Simulation summary

r2SCAN run on ordered In1.5Ga0.5F3 [Fmmm, no. 69] finished: average Bader volume of In = 27.8 Å3, average Bader volume of Ga = 6.5 Å3, average Bader volume of F = 14.6 Å3
r2SCAN run on Ta4Nb [I4/m] finished: shortest Ta–Nb distance = 2.84 Å
r2SCAN run on BaCuF6 [R-3m, no. 166] finished: spectral width of the hyperbolic regime = 0.11 eV, ⟨ε_2^inter⟩ (800–2500 nm) = 0.51
r2SCAN run on Co6FeGe [P-6m2, no. 187] finished: small-sphere absorption in water over the 400–700 nm range = 12 μm²/μm³, small-sphere absorption in water over the 700–1350 nm range = 3.8 μm²/μm³
r2SCAN run on Hf2PRh5 [Pbam, no. 55] finished: absorptance averaged over the solar spectrum in the opaque limit = 46 %, daylight transmission at 10 nm thickness = 18 %, spectral width of the hyperbolic regime = 0.00 eV, ⟨ε_2^inter⟩ (800–2500 nm) = 35
r2SCAN run on AgCoNNi2 [P4/mmm, no. 123] finished: reflectivity at 450 nm = 40 %, reflectivity at 550 nm = 43 %, reflectivity at 633 nm = 49 %, reflectivity at 650 nm = 50 %
r2SCAN run on FeNi5Zn4 [P4/mmm, no. 123] finished: Im ε_inter at ħω = 3 eV = 9.6, Im ε_inter at ħω = 5 eV = 7.4
r2SCAN run on Al2Ba [P6/mmm, no. 191] finished: Im ε_inter at ħω = 3 eV = 11, Im ε_inter at ħω = 5 eV = 6.2
r2SCAN run on AsCoNb [Pnma, no. 62] finished: 4d-projected local density of states at the Fermi level per eV per niobium atom = 0.58, 3d-projected local density of states at the Fermi level per eV per cobalt atom = 0.50, 4s-projected local density of states at the Fermi level per eV per arsenic atom = 0.008, 4p-projected local density of states at the Fermi level per eV per arsenic atom = 0.064
r2SCAN run on FeSiZr [P4/nmm, no. 129] (remark: metallic, and in good metals electrons carry most of the heat) finished: Pugh's ductility index (B/G) = 1.73, longitudinal sound velocity = 6.49 km/s, v_t = 3.71 km/s, average sound velocity = 4.12 km/s, Θ_D = 490 K, minimum lattice contribution to the thermal conductivity = 1.2 W m⁻¹ K⁻¹
r2SCAN run on B2La3Pd13 [P6/mmm, no. 191] finished: shear modulus G = 51.8 GPa, Young's modulus = 138 GPa, Poisson's ratio = 0.33, ρ = 9.75 g/cm3, K = 139 GPa, A_U = 0.28
r2SCAN run on In2MgPd2 [P4/mbm, no. 127] finished: shortest Pd–In distance = 2.71 Å, shortest Mg–Pd distance = 2.81 Å